DFT results

formula & case & functional & remark & ⁷¹Ga C_Q [MHz] & quadrupolar asymmetry parameter η$_Q$ \\
\hline
amorphous InGaZnO4 & Ga atom (bonded to 4 O; 3.57 Å from the defect) at interstitial H (charge -1; as a hydroxyl; nearest metals In at 2.6 Å, Zn at 2.6 Å, Ga at 2.7 Å, Ga at 2.8 Å and In at 3.0 Å) & DFT (r2SCAN) & such values missed their lab check; a learned potential made the glass; metals trap two of the electrons, and in HSE06 such forms are almost never as stable as charge +1; includes a lasting rearrangement of the glass & -13.4 & 0.41 \\